Calculated properties

compound	symmetry	system	theory	remark	work function Φ [eV]
(100) MnO₈Sb₂V surface	Cmmm	9.7 Å film	PBEsol	-	5.85
(10-10) CoO₆Pt₂ surface	P-31m	13.2 Å film	PBEsol	doubtful	5.94
(10-10) CuIn₆Sb₂ surface	P-62m	6.8 Å film	PBEsol	-	4.19
GeNbTe₄	-	neutral tellurium vacancy (next to 2 Nb and 3 Te) in a sheet, 36-atom cell	HISS	doubtful: the cells may differ in a second way, such as a distortion that only some of them made, so their differences needn't come from the stated change	4.20
Nb4VGa3	I4/mcm	(101) surface, 4.4 Å film	HSE06	-	3.86
AuCu3Al2	I41/amd	(001) surface, 11.5 Å film	r²SCAN+rVV10	-	4.65
(10-11) Ge₂Ni₃ surface	R-3m	8.3 Å film	r²SCAN+rVV10	-	4.74
dicobalt silicide (Co₂Si)	Pnma	(110) face, 4.4 Å film	HSE06	-	4.45
BaPd2Sb2	P4/nmm	(100) surface, 4.7 Å film	HSE12s	-	3.57
(110) ScY₂Zn surface	P4mm	12.1 Å film	r²SCAN+SOC	-	3.09
HfNbS₈Sn₂	-	neutral tin vacancy (site 2 of 2) in a sheet, 36-atom cell	HSE12s	doubtful	6.92
MgZrPd2	P4/mmm	(110) surface, 9.1 Å film	PBEsol	-	3.97
(11-20) CHf₆N₂ surface	P-31m	11.1 Å film	r2SCAN	-	3.36
HfTi3C2N2	P4mm	(110) surface, 10.9 Å film	HISS	-	3.07
(110) AuLaSn surface	F-43m	7.3 Å film	HSE06	-	3.76
(10-10) PoZr surface	P6₃/mmc	6.5 Å film	r²SCAN+SOC	-	3.58
LaPd2Ga	R-3m	(11-20) surface, 13.1 Å film	r²SCAN+SOC	-	3.70
(10-11) Co₆Si₆Ti surface	P6/mmm	7.3 Å film	PBEsol	-	5.09
(100) B₂CoMo₂ surface	Immm	7.9 Å film	LDA	doubtful: the cells may differ in a second way, such as a distortion that only some of them made, so their differences needn't come from the stated change	4.59
(001) CoCu₂ surface	I4/mmm	5.5 Å film	r2SCAN	-	4.68
Li2MgIn	Fm-3m	(110) surface, 7.0 Å film	r2SCAN	-	3.74
Zr2Co3Si4	Cmce	(110) surface, 9.6 Å film	LDA	-	4.63
(010) Ga₂SrZn surface	Cmcm	10.6 Å film	BEEF-vdW	-	2.92
(001) Pd₄Te surface	P-42₁c	5.7 Å film	HSE06	-	4.82
HfTa4Ir5	P4/mmm	(110) surface, 8.1 Å film	HSE06	-	4.47
Cu₅NiPt₄	-	(100)-oriented film, about 13 Å thick (on the ordered crystal's own axes)	PBEsol	-	5.04
(110) GaRu₂V₂ surface	Cmcm	5.9 Å film	OFR2	-	3.85
Ag3Cu	P-6m2	(11-20) surface, 7.0 Å film	HSE06	doubtful: the cells may differ in a second way, such as a distortion that only some of them made, so their differences needn't come from the stated change	4.20
AuGaZr	-	(11-20)-oriented film, about 9 Å thick, with Cu for the outermost Au	PBEsol	-	4.22
(110) GaRuV surface	I4mm	10.6 Å film	vdW-DF2	-	4.60
(010) RuTaTi₄ surface	C2/m	11.1 Å film	HSE06	-	4.53
(001) PtSbTe surface	P2₁3	6.5 Å film	PBEsol	-	4.61